DFT results

We ran PET-OMat-S (machine-learned potential) on Na₂Au₂PbGe (space group Cm, no. 8) and found that its G_H is 14.87 GPa and its aggregate Young's modulus Y (VRH) is 39.70 GPa.
When Ti2NbN3 (space group Immm) is calculated with MACE-MPA-0 (machine-learned potential), the G_H is 128.7 GPa and the aggregate Young's modulus Y (VRH) is 332.9 GPa.
When ordered Sc₀.₅In₀.₅N (space group I4₁/amd, no. 141) is calculated with PET-MAD-S 1.6 (machine-learned potential), the G_H is 119.2 GPa, the aggregate Young's modulus Y (VRH) is 296.8 GPa, the C11 is 326.2 GPa, the C12 is 124.0 GPa, the C13 is 135.2 GPa and the C33 is 306.7 GPa.
When MgZn2SiO5 (space group P4/nmm) is calculated with rigid-ion Morse (force field), the G_H is 74.48 GPa, the aggregate Young's modulus Y (VRH) is 192.3 GPa, the C11 is 273.7 GPa, the C12 is 70.69 GPa, the C13 is 123.3 GPa and the C33 is 198.7 GPa.
We ran PET-OMat-S+D3(BJ) (machine-learned potential) on ordered W₀.₂₅Mo₀.₇₅S₂ (space group Cm, no. 8) and found that its G_H is 36.45 GPa, its aggregate Young's modulus Y (VRH) is 90.71 GPa and its ν_VRH is 0.244.
We ran DFT-PBEsol on Ga2AlInAs2Bi2 (space group Pm) (remark: doubtful) and found that its G_H is 24.66 GPa, its aggregate Young's modulus Y (VRH) is 63.64 GPa, its ν_VRH is 0.290, its isotropic aggregate V_P is 3.667 km/s, its polycrystalline shear wave velocity is 1.993 km/s and its θ_D from elastic constants is 217.0 K.
We ran Stillinger-Weber (force field) on ordered Zn₀.₂₅Cd₀.₇₅S (space group P-43m, no. 215) and found that its G_H is 38.57 GPa, its aggregate Young's modulus Y (VRH) is 96.50 GPa, its enthalpy of mixing ΔH_mix from the F-43m end members ZnS and CdS is 16.88 meV/atom, its ν_VRH is 0.251, its isotropic aggregate V_P is 4.979 km/s and its polycrystalline shear wave velocity is 2.870 km/s.
When ordered AlAs₀.₅P₀.₅ (space group Cm, no. 8) is calculated with DFT-PBEsol, the G_H is 42.49 GPa and the aggregate Young's modulus Y (VRH) is 108.1 GPa.
When InAlO₃ (space group R3m, no. 160) is calculated with DFT-PBEsol, the G_H is 88.57 GPa, the aggregate Young's modulus Y (VRH) is 231.1 GPa, the C11 is 302.9 GPa, the C12 is 156.4 GPa and the C13 is 132.1 GPa.
When Cs₂CdHgF₆ (space group Fm-3m, no. 225) is calculated with DFT-PBE, the G_H is 18.72 GPa, the aggregate Young's modulus Y (VRH) is 50.10 GPa, the highest phonon frequency at q = 0 for the cell used in the calculation is 422.2 cm^-1 and the enthalpy of mixing ΔH_mix from the Pm-3m end members CsHgF₃ and CsCdF₃ is 0.343 meV/atom.
We ran PET-MAD-S 1.6 (machine-learned potential) on Cs₂HfS₃ (space group P2₁/m, no. 11) and found that its G_H is 10.79 GPa and its aggregate Young's modulus Y (VRH) is 29.18 GPa.
When Hf₂ZrS₅Se (space group P3m1, no. 156) is calculated with MACE-MPA-0+D3(BJ) (machine-learned potential), the G_H is 23.93 GPa, the aggregate Young's modulus Y (VRH) is 60.26 GPa, the C11 is 145.3 GPa, the C12 is 28.76 GPa, the C13 is 10.42 GPa and the C33 is 46.31 GPa.
We ran PET-MAD-S 1.6 (machine-learned potential) on Ga₂Al₂SbAs₃ (space group P3m1, no. 156) and found that its G_H is 36.69 GPa, its aggregate Young's modulus Y (VRH) is 92.16 GPa, its C11 is 115.2 GPa, its C12 is 42.92 GPa, its C13 is 28.02 GPa and its C33 is 138.4 GPa.
We ran SevenNet-l3i5+D3(BJ) (machine-learned potential) on ordered InTe₀.₅Se₀.₅ (space group P6₃mc, no. 186) and found that its G_H is 10.08 GPa, its aggregate Young's modulus Y (VRH) is 27.01 GPa, its C11 is 48.45 GPa, its C12 is 24.11 GPa, its C13 is 17.51 GPa and its C33 is 40.61 GPa.
When Fe₃Ag (space group Pm-3m, no. 221) is calculated with MACE-MPA-0 (machine-learned potential), the G_H is 50.08 GPa, the aggregate Young's modulus Y (VRH) is 135.5 GPa, the highest phonon frequency at q = 0 for the cell used in the calculation is 229.0 cm^-1, the alloy formation energy referenced to the Fm-3m phases of silver and iron is 256.2 meV/atom, the ν_VRH is 0.353 and the isotropic aggregate V_P is 5.097 km/s.
We ran PET-MAD-S 1.6 (machine-learned potential) on Zr₃CN₂ (space group P-3m1, no. 164) and found that its G_H is 148.3 GPa, its aggregate Young's modulus Y (VRH) is 361.9 GPa, its C11 is 407.5 GPa, its C12 is 111.6 GPa, its C13 is 131.1 GPa and its C33 is 376.0 GPa.
When NaAgRe₂O₈ (space group I-4, no. 82) is calculated with SevenNet-0 (machine-learned potential), the G_H is 8.61 GPa, the aggregate Young's modulus Y (VRH) is 23.45 GPa, the highest phonon frequency at q = 0 for the cell used in the calculation is 926.3 cm^-1, the enthalpy of mixing ΔH_mix from the I41/a end members AgReO₄ and NaReO₄ is -3.488 meV/atom, the ν_VRH is 0.363 and the isotropic aggregate V_P is 2.612 km/s.
In the lab, SnF2 (monoclinic, C2/c) shows a shear modulus of 12.06 GPa (single crystal, 293 K, Hill average of single-crystal constants, ultrasonic pulse) and a Poisson's ratio of 0.216 (single crystal, 293 K, Hill average of single-crystal constants, ultrasonic pulse). When SnF₂ (space group Fm-3m, no. 225) is calculated with PET-MAD-S 1.6 (machine-learned potential), the G_H is 21.64 GPa, the aggregate Young's modulus Y (VRH) is 59.67 GPa, the C11 is 115.5 GPa, the C12 is 65.43 GPa, the C44 is 19.63 GPa and the ν_VRH is 0.379.
We ran GFN1-xTB (tight binding) on ordered InP₀.₅As₀.₅ (space group P2₁3, no. 198) and found that its G_H is 16.50 GPa, its aggregate Young's modulus Y (VRH) is 45.63 GPa, its C11 is 84.33 GPa, its C12 is 55.09 GPa, its C44 is 17.89 GPa and its ν_VRH is 0.383.
We ran PET-MAD-S 1.6 (machine-learned potential) on Sn₃Pb₃Ge₆Si₈ (space group Pm, no. 6) and found that its G_H is 31.34 GPa, its aggregate Young's modulus Y (VRH) is 79.86 GPa, its highest phonon frequency at q = 0 for the cell used in the calculation is 459.1 cm^-1, its enthalpy of mixing ΔH_mix from the Cm end members Sn₃Ge₃Si₄ and Pb₃Ge₃Si₄ is 0.048 meV/atom, its ν_VRH is 0.274 and its isotropic aggregate V_P is 4.397 km/s.
We ran SevenNet-0 (machine-learned potential) on SrLa (space group P-6m2, no. 187) and found that its G_H is 4.88 GPa, its aggregate Young's modulus Y (VRH) is 13.44 GPa, its C11 is 28.26 GPa, its C12 is 16.74 GPa, its C13 is 11.29 GPa and its C33 is 29.06 GPa.
When Y₂ScAlN₄ (space group P2/m, no. 10) is calculated with PET-OMat-S+D3(BJ) (machine-learned potential), the G_H is 115.4 GPa, the aggregate Young's modulus Y (VRH) is 286.1 GPa, the ν_VRH is 0.239, the isotropic aggregate V_P is 8.019 km/s, the polycrystalline shear wave velocity is 4.694 km/s and the θ_D from elastic constants is 674.6 K.
We ran MACE-MPA-0 (machine-learned potential) on CsKTl2O2 (space group P-1) and found that its G_H is 9.22 GPa, its aggregate Young's modulus Y (VRH) is 23.63 GPa, its highest phonon frequency at q = 0 for the cell used in the calculation is 319.7 cm^-1, its enthalpy of mixing ΔH_mix from the C2/m end members KTlO and CsTlO is 14.35 meV/atom, its ν_VRH is 0.282 and its isotropic aggregate V_P is 2.204 km/s.
We ran PET-OMat-S (machine-learned potential) on K₃GaP₂ (space group C2/c, no. 15) and found that its G_H is 3.45 GPa and its aggregate Young's modulus Y (VRH) is 9.56 GPa.